Simulation summary

Task: estimate the r2SCAN result for the (11-20) MoMg3O6 surface (R3, No. 146) (O-terminated, with 2 O beneath, from the bulk band edges).
Answer: conduction band minimum below the vacuum level 5.0 eV

Q: What does HSE06 give for the (11-1) CdCu2GeTe2Se2 surface (C2, No. 5) (CuTe-terminated, with CuSe beneath, from the bulk band edges)?
A: The conduction band minimum below the vacuum level is 4.9 eV.

Q: What does r2SCAN with HSE06 band edges give for lanthanum-site titanium (Ti(La)) in LaHPo (P-6m2, No. 187)?
A: The number of unpaired spins in charge state +1 is 0.00, the number of unpaired spins in charge state 0 is 1 and the number of unpaired spins in charge state -1 is 2.

Q: What does r2SCAN give for the (001) double perovskite BiNdSr2O6 surface (terminated by 2 O, with NdBi beneath and, on the other side, O-terminated, with 2 Sr beneath)?
A: The mean surface energy γ is 1.04 J/m^2, the offset of occupied surface levels above the VB edge is 0.36 eV, the onset of empty surface states below the bulk CB edge is 0.62 eV and the directionally averaged mean tensile surface stress f is 0.5 N/m.

Q: What does r2SCAN with HSE06 band edges give for N on O's site in Ba2ScO3F (I4mm) (site 2a at 0 0 0.48)?
A: The free-to-bound emission linewidth at 300 K (electron capture in charge state 0) is 0.57 eV.

Q: What does r2SCAN give for the (100) surface of Nb4FeSi (P4/mcc) (ending in Nb over Nb and Fe)?
A: The electron work function is 3.5 eV.

Q: What does r2SCAN give for the (001) surface of BiSc6S4 (Cmcm) (ending in BiSc over Sc)?
A: The electron work function is 3.2 eV.

Q: What does r2SCAN with HSE06 band edges give for oxygen-site nitrogen (N(O)) in spinel Sc2ZnO4 (in the growth limit that most favours this defect)?
A: The defect formation energy at the valence band maximum (q = +1) is 1.66 eV, the defect formation energy at the valence band maximum (q = 0) is 3.15 eV and the defect formation energy at the valence band maximum (q = -1) is 5.21 eV.

Q: What does DD-RSH-CAM give for phosphorus-site tin (Sn(P)) in InP (remark: further charges may be stable)?
A: The (+/0) level relative to the valence band maximum is 0.33 eV, the (+/0) level's depth below the conduction band minimum is 1.13 eV, the (0/-) level relative to the valence band maximum is 0.77 eV and the (0/-) level's depth below the conduction band minimum is 0.69 eV.

Task: estimate the r2SCAN result for the (001) surface of MgHf2O5 (Cmcm) (ending in half a plane of MgO over O).
Answer: offset of occupied surface levels above the VB edge 0.33 eV, onset of empty surface states below the bulk CB edge 0.47 eV and isotropic surface stress f (tensile positive) 0.3 N/m

Q: What does DD-RSH-CAM give for Ho on Th's site in Rb4ThMo4O16 (C2/c) (remark: 4f levels left out)?
A: The (+/0) level relative to the valence band maximum is 2.45 eV, the (+/0) level's depth below the conduction band minimum is 4.80 eV, the (0/-) level relative to the valence band maximum is 2.69 eV and the (0/-) level's depth below the conduction band minimum is 4.56 eV.

Q: What does HSE06 give for I on Se's site in SrTeSe2 (Pm) (site 2c at -0.01 0.25 0.65)?
A: The (+/0) level relative to the valence band maximum is 0.94 eV and the (+/0) level's depth below the conduction band minimum is 0.00 eV.